In-Zn-O in the amorphous phase (In:Zn at. ratio 2:1), Zn atom (bonded to 5 O; 3.46 Å from the defect) at interstitial H (charge -1; as H on metal; nearest metals In at 1.8 Å, Zn at 2.2 Å, Zn at 2.5 Å, In at 2.7 Å and In at 3.0 Å) by r²SCAN (remark: not checked against measurements; a learned potential made the glass; usually not the lowest form at this charge; includes a lasting rearrangement of the glass; without the cell's charged background, about 0.2 eV higher per unit of positive charge; with the core hole its sign may differ) -> initial-state Zn 1s binding-energy shift (relative to its element's mean in the defect-free film) -0.21 eV, initial-state Zn 1s binding-energy shift (relative to the same atom without the defect) -0.02 eV
Ga-Zn-O in the amorphous phase (Ga:Zn at. ratio 5:1), Zn atom (bonded to 4 O; 3.85 Å from the defect) at an O vacancy holding two H (charge +2; as one H on metal and a hydroxyl; the missing O was bonded to 3 Ga; nearest metals Ga at 1.9 Å, Ga at 2.0 Å, Ga at 2.1 Å, Zn at 3.0 Å and Ga at 3.1 Å) by r²SCAN (remark: not checked against measurements; a learned potential made the glass; without the cell's charged background, about 0.2 eV higher per unit of positive charge; with the core hole its sign may differ) -> initial-state Zn 1s binding-energy shift (relative to its element's mean in the defect-free film) -0.20 eV, initial-state Zn 1s binding-energy shift (relative to the same atom without the defect) -0.11 eV
In-Zn-O in the amorphous phase (In:Zn at. ratio 1:2), Zn atom (bonded to 4 O; 3.28 Å from the defect) at interstitial H (charge -1; as a hydroxyl; nearest metals Zn at 2.2 Å, Zn at 2.4 Å, Zn at 2.5 Å, In at 2.7 Å and In at 2.7 Å) by r²SCAN (remark: not checked against measurements; a learned potential made the glass; metals trap two of the electrons, and in HSE06 such forms are almost never as stable as charge +1; includes a lasting rearrangement of the glass; without the cell's charged background, about 0.2 eV higher per unit of positive charge; with the core hole its sign may differ) -> initial-state Zn 1s binding-energy shift (relative to its element's mean in the defect-free film) -0.06 eV, initial-state Zn 1s binding-energy shift (relative to the same atom without the defect) -0.10 eV
In-Zn-O in the amorphous phase (In:Zn at. ratio 1:5), Zn atom (bonded to 3 O; to 4 O without the defect; 1.80 Å from the defect) at an O vacancy (charge 0; the missing O was bonded to 4 Zn; nearest metals Zn at 1.7 Å, Zn at 1.8 Å, Zn at 1.9 Å, Zn at 2.1 Å and Zn at 3.2 Å) by r²SCAN (remark: not checked against measurements; a learned potential made the glass; it may ionize in a larger cell; with the core hole its sign may differ) -> initial-state Zn 1s binding-energy shift (relative to its element's mean in the defect-free film) 0.56 eV, initial-state Zn 1s binding-energy shift (relative to the same atom without the defect) 0.74 eV
amorphous multicomponent oxide with In, Ga and Zn cations in a mole ratio of 1:3:6, Zn atom (bonded to 4 O; 3.70 Å from the defect) at interstitial H (charge -1; as H on metal; nearest metals Zn at 1.6 Å, Zn at 1.7 Å, Zn at 2.8 Å, Zn at 2.8 Å and Ga at 2.9 Å) by r²SCAN (remark: not checked against measurements; a learned potential made the glass; usually not the lowest form at this charge; includes a lasting rearrangement of the glass; without the cell's charged background, about 0.2 eV higher per unit of positive charge; with the core hole its sign may differ) -> initial-state Zn 1s binding-energy shift (relative to its element's mean in the defect-free film) -0.02 eV, initial-state Zn 1s binding-energy shift (relative to the same atom without the defect) -0.10 eV
Ga-Zn-O in the amorphous phase (Ga:Zn at. ratio 1:2), Zn atom (bonded to 5 O; to 4 O without the defect; 2.37 Å from the defect) at interstitial H (charge +1; as a hydroxyl; nearest metals Zn at 2.4 Å, Zn at 2.4 Å, Zn at 2.4 Å, Ga at 2.6 Å and Zn at 2.8 Å) by r²SCAN (remark: not checked against measurements; a learned potential made the glass; includes a lasting rearrangement of the glass; without the cell's charged background, about 0.2 eV higher per unit of positive charge; with the core hole its sign may differ) -> initial-state Zn 1s binding-energy shift (relative to its element's mean in the defect-free film) -0.93 eV, initial-state Zn 1s binding-energy shift (relative to the same atom without the defect) -0.15 eV
amorphous multicomponent oxide with In, Ga and Zn cations in a mole ratio of 2:1:2, Zn atom (with a share of the trapped electrons; neighbours O at 1.95, 2.01 and 2.07 Å; nearest metal Ga at 2.41 Å; 1.89 Å from the defect) at an O vacancy holding one H (charge -1; as H on metal; the missing O was bonded to 1 In, 1 Ga and 1 Zn; nearest metals Ga at 1.8 Å, Zn at 1.9 Å, Zn at 2.5 Å, In at 2.7 Å and Ga at 3.6 Å) by r²SCAN (remark: not checked against measurements; a learned potential made the glass; it may ionize in a larger cell; metals trap two of the electrons, and in HSE06 such forms are almost never as stable as charge +1; without the cell's charged background, about 0.2 eV higher per unit of positive charge; with the core hole its sign may differ) -> initial-state Zn 1s binding-energy shift (relative to its element's mean in the defect-free film) 0.25 eV, initial-state Zn 1s binding-energy shift (relative to the same atom without the defect) 0.18 eV
amorphous multicomponent oxide with In, Ga and Zn cations in a mole ratio of 1:2:1, Zn atom (with a share of the trapped electrons; neighbours O at 1.94, 2.09 and 2.33 Å; nearest metal Ga at 2.49 Å; 1.63 Å from the defect) at an O vacancy (charge 0; the missing O was bonded to 2 Ga and 1 Zn; nearest metals Zn at 1.6 Å, Ga at 1.7 Å, Ga at 2.3 Å, Ga at 2.8 Å and Zn at 3.7 Å) by r²SCAN (remark: not checked against measurements; a learned potential made the glass; with the core hole its sign may differ) -> initial-state Zn 1s binding-energy shift (relative to its element's mean in the defect-free film) 0.38 eV, initial-state Zn 1s binding-energy shift (relative to the same atom without the defect) 0.47 eV
amorphous Ga-Zn oxide (Ga:Zn = 1:5), Zn atom (bonded to 4 O; 2.15 Å from the defect) at an O vacancy holding two H (charge +2; as one H on metal and a hydroxyl; the missing O was bonded to 1 Ga and 3 Zn; nearest metals Ga at 1.7 Å, Zn at 2.1 Å, Zn at 2.1 Å, Zn at 2.3 Å and Zn at 3.4 Å) by r²SCAN (remark: not checked against measurements; a learned potential made the glass; without the cell's charged background, about 0.2 eV higher per unit of positive charge; with the core hole its sign may differ) -> initial-state Zn 1s binding-energy shift (relative to its element's mean in the defect-free film) 0.73 eV, initial-state Zn 1s binding-energy shift (relative to the same atom without the defect) 0.59 eV
amorphous multicomponent oxide with In, Ga and Zn cations in a mole ratio of 2:3:1, Zn atom (bonded to 4 O and 1 H; to 5 O without the defect; 1.77 Å from the defect) at interstitial H (charge -1; as H on metal; nearest metals Zn at 1.6 Å, Zn at 1.8 Å, In at 2.6 Å, Ga at 3.1 Å and Ga at 3.4 Å) by r²SCAN (remark: not checked against measurements; a learned potential made the glass; usually not the lowest form at this charge; includes a lasting rearrangement of the glass; without the cell's charged background, about 0.2 eV higher per unit of positive charge; with the core hole its sign may differ) -> initial-state Zn 1s binding-energy shift (relative to its element's mean in the defect-free film) 0.52 eV, initial-state Zn 1s binding-energy shift (relative to the same atom without the defect) 0.52 eV
amorphous multicomponent oxide with In, Ga and Zn cations in a mole ratio of 4:2:3, Zn atom (bonded to 5 O; 3.48 Å from the defect) at an O vacancy (charge 0; the missing O was bonded to 1 In, 1 Ga and 1 Zn; nearest metals Ga at 1.7 Å, Zn at 1.9 Å, In at 2.4 Å, Zn at 3.0 Å and Zn at 3.5 Å) by r²SCAN (remark: not checked against measurements; a learned potential made the glass; with the core hole its sign may differ) -> initial-state Zn 1s binding-energy shift (relative to its element's mean in the defect-free film) -0.03 eV, initial-state Zn 1s binding-energy shift (relative to the same atom without the defect) -0.04 eV
amorphous multicomponent oxide with In, Ga and Zn cations in a mole ratio of 2:1:3, Zn atom (bonded to 4 O; 3.34 Å from the defect) at interstitial H (charge -1; as H on metal; nearest metals Zn at 1.7 Å, In at 1.8 Å, Zn at 2.7 Å, Zn at 2.8 Å and Zn at 3.0 Å) by r²SCAN (remark: not checked against measurements; a learned potential made the glass; usually not the lowest form at this charge; includes a lasting rearrangement of the glass; without the cell's charged background, about 0.2 eV higher per unit of positive charge; with the core hole its sign may differ) -> initial-state Zn 1s binding-energy shift (relative to its element's mean in the defect-free film) 0.39 eV, initial-state Zn 1s binding-energy shift (relative to the same atom without the defect) -0.02 eV
Ga-Zn-O in the amorphous phase (Ga:Zn at. ratio 1:1), Zn atom (bonded to 3 O; to 4 O without the defect; 1.72 Å from the defect) at an O vacancy (charge 0; the missing O was bonded to 1 Ga and 2 Zn; nearest metals Ga at 1.5 Å, Zn at 1.6 Å, Zn at 1.7 Å, Zn at 3.5 Å and Zn at 3.6 Å) by r²SCAN (remark: not checked against measurements; a learned potential made the glass; with the core hole its sign may differ) -> initial-state Zn 1s binding-energy shift (relative to its element's mean in the defect-free film) 0.79 eV, initial-state Zn 1s binding-energy shift (relative to the same atom without the defect) 1.09 eV
In-Zn-O in the amorphous phase (In:Zn at. ratio 1:3), Zn atom (bonded to 4 O; 3.17 Å from the defect) at interstitial H (charge +1; as a hydroxyl; nearest metals Zn at 2.4 Å, Zn at 2.5 Å, In at 2.6 Å, In at 2.9 Å and Zn at 2.9 Å) by r²SCAN (remark: not checked against measurements; a learned potential made the glass; includes a lasting rearrangement of the glass; without the cell's charged background, about 0.2 eV higher per unit of positive charge; with the core hole its sign may differ) -> initial-state Zn 1s binding-energy shift (relative to its element's mean in the defect-free film) -0.15 eV, initial-state Zn 1s binding-energy shift (relative to the same atom without the defect) 0.00 eV
In-Zn-O in the amorphous phase (In:Zn at. ratio 5:1), Zn atom (bonded to 5 O; to 4 O without the defect; 3.37 Å from the defect) at an O vacancy holding two H (charge 0; as two H on metals; the missing O was bonded to 3 In; nearest metals In at 1.8 Å, In at 2.3 Å, In at 2.4 Å, In at 3.1 Å and In at 3.3 Å) by r²SCAN (remark: not checked against measurements; a learned potential made the glass; with the core hole its sign may differ) -> initial-state Zn 1s binding-energy shift (relative to its element's mean in the defect-free film) -0.01 eV, initial-state Zn 1s binding-energy shift (relative to the same atom without the defect) -0.04 eV
amorphous multicomponent oxide with In, Ga and Zn cations in a mole ratio of 1:3:2, Zn atom (bonded to 4 O; 2.59 Å from the defect) at interstitial H (charge -1; as H on metal; nearest metals Ga at 1.8 Å, In at 2.1 Å, Ga at 2.5 Å, Zn at 2.6 Å and Ga at 2.6 Å) by r²SCAN (remark: not checked against measurements; a learned potential made the glass; usually not the lowest form at this charge; without the cell's charged background, about 0.2 eV higher per unit of positive charge; with the core hole its sign may differ) -> initial-state Zn 1s binding-energy shift (relative to its element's mean in the defect-free film) -0.50 eV, initial-state Zn 1s binding-energy shift (relative to the same atom without the defect) -0.11 eV
amorphous Ga-Zn oxide (Ga:Zn = 2:1), Zn atom (bonded to 4 O; 2.34 Å from the defect) at interstitial H (charge -1; as a hydroxyl; nearest metals Zn at 2.3 Å, Ga at 2.4 Å, Ga at 2.5 Å, Ga at 2.7 Å and Ga at 2.8 Å) by r²SCAN (remark: not checked against measurements; a learned potential made the glass; metals trap two of the electrons; includes a lasting rearrangement of the glass; without the cell's charged background, about 0.2 eV higher per unit of positive charge; with the core hole its sign may differ) -> initial-state Zn 1s binding-energy shift (relative to its element's mean in the defect-free film) 0.38 eV, initial-state Zn 1s binding-energy shift (relative to the same atom without the defect) 0.55 eV
amorphous multicomponent oxide with In, Ga and Zn cations in a mole ratio of 1:1:4, Zn atom (bonded to 3 O and 1 H; to 4 O without the defect; 1.74 Å from the defect) at an O vacancy holding one H (charge -1; as H on metal; the missing O was bonded to 1 In and 3 Zn; nearest metals Zn at 1.7 Å, Zn at 1.9 Å, Zn at 2.0 Å, In at 2.4 Å and Zn at 3.6 Å) by r²SCAN (remark: not checked against measurements; a learned potential made the glass; it may ionize in a larger cell; metals trap two of the electrons, and in HSE06 such forms are almost never as stable as charge +1; includes a lasting rearrangement of the glass; without the cell's charged background, about 0.2 eV higher per unit of positive charge; with the core hole its sign may differ) -> initial-state Zn 1s binding-energy shift (relative to its element's mean in the defect-free film) 0.90 eV, initial-state Zn 1s binding-energy shift (relative to the same atom without the defect) 0.71 eV
amorphous In-Ga-Zn oxide (In:Ga:Zn = 1:1:2), Zn atom (bonded to 4 O; 3.07 Å from the defect) at interstitial H (charge +1; as a hydroxyl; nearest metals Zn at 2.4 Å, Zn at 2.6 Å, Zn at 2.8 Å, Ga at 2.9 Å and In at 3.0 Å) by r²SCAN (remark: not checked against measurements; a learned potential made the glass; includes a lasting rearrangement of the glass; without the cell's charged background, about 0.2 eV higher per unit of positive charge; with the core hole its sign may differ) -> initial-state Zn 1s binding-energy shift (relative to its element's mean in the defect-free film) -0.27 eV, initial-state Zn 1s binding-energy shift (relative to the same atom without the defect) -0.39 eV
amorphous multicomponent oxide with In, Ga and Zn cations in a mole ratio of 5:1:3, Zn atom (bonded to 4 O; 2.48 Å from the defect) at an O vacancy holding two H (charge +2; as one H on metal and a hydroxyl; the missing O was bonded to 2 In, 1 Ga and 1 Zn; nearest metals In at 2.2 Å, Zn at 2.2 Å, In at 2.3 Å, Ga at 2.3 Å and In at 3.4 Å) by r²SCAN (remark: not checked against measurements; a learned potential made the glass; without the cell's charged background, about 0.2 eV higher per unit of positive charge; with the core hole its sign may differ) -> initial-state Zn 1s binding-energy shift (relative to its element's mean in the defect-free film) 0.17 eV, initial-state Zn 1s binding-energy shift (relative to the same atom without the defect) -0.01 eV
amorphous multicomponent oxide with In, Ga and Zn cations in a mole ratio of 3:2:1, Zn atom (bonded to 4 O; 3.62 Å from the defect) at an O vacancy (charge +2; the missing O was bonded to 1 In, 1 Ga and 1 Zn; nearest metals Ga at 2.2 Å, In at 2.5 Å, Zn at 2.6 Å, In at 3.1 Å and Ga at 3.5 Å) by r²SCAN (remark: not checked against measurements; a learned potential made the glass; without the cell's charged background, about 0.2 eV higher per unit of positive charge; with the core hole its sign may differ) -> initial-state Zn 1s binding-energy shift (relative to its element's mean in the defect-free film) 0.23 eV, initial-state Zn 1s binding-energy shift (relative to the same atom without the defect) -0.03 eV
amorphous multicomponent oxide with In, Ga and Zn cations in a mole ratio of 3:1:2, Zn atom (bonded to 4 O; 3.00 Å from the defect) at an O vacancy with one H 4.0 Å away (charge -1; as H on metal; the missing O was bonded to 2 In and 2 Zn; the metals nearest to the vacant site are In at 1.3 Å, In at 1.7 Å, In at 2.8 Å, Zn at 3.8 Å and Ga at 3.8 Å) by r²SCAN (remark: not checked against measurements; a learned potential made the glass; metals trap two of the electrons, and in HSE06 such forms are almost never as stable as charge +1; without the cell's charged background, about 0.2 eV higher per unit of positive charge; with the core hole its sign may differ) -> initial-state Zn 1s binding-energy shift (relative to its element's mean in the defect-free film) -0.56 eV, initial-state Zn 1s binding-energy shift (relative to the same atom without the defect) 0.07 eV
amorphous multicomponent oxide with In, Ga and Zn cations in a mole ratio of 1:4:1, Zn atom (with a share of the trapped electrons; neighbours O at 1.96, 1.99 and 2.04 Å; nearest metal Ga at 2.39 Å; 4.61 Å from the defect) at an O vacancy holding one H (charge -1; as H on metal; the missing O was bonded to 1 In, 1 Ga and 2 Zn; nearest metals Zn at 1.9 Å, Zn at 2.0 Å, Ga at 2.2 Å, In at 2.2 Å and Ga at 3.4 Å) by r²SCAN (remark: not checked against measurements; a learned potential made the glass; metals trap two of the electrons, and in HSE06 such forms are almost never as stable as charge +1; includes a lasting rearrangement of the glass; without the cell's charged background, about 0.2 eV higher per unit of positive charge; with the core hole its sign may differ) -> initial-state Zn 1s binding-energy shift (relative to its element's mean in the defect-free film) 0.60 eV, initial-state Zn 1s binding-energy shift (relative to the same atom without the defect) 0.37 eV
amorphous multicomponent oxide with In, Ga and Zn cations in a mole ratio of 5:1:6, Zn atom (bonded to 5 O; 3.65 Å from the defect) at interstitial H (charge -1; as H on metal; nearest metals Zn at 1.7 Å, Zn at 1.8 Å, Zn at 2.9 Å, Zn at 2.9 Å and In at 3.1 Å) by r²SCAN (remark: not checked against measurements; a learned potential made the glass; usually not the lowest form at this charge; without the cell's charged background, about 0.2 eV higher per unit of positive charge; with the core hole its sign may differ) -> initial-state Zn 1s binding-energy shift (relative to its element's mean in the defect-free film) -0.09 eV, initial-state Zn 1s binding-energy shift (relative to the same atom without the defect) 0.05 eV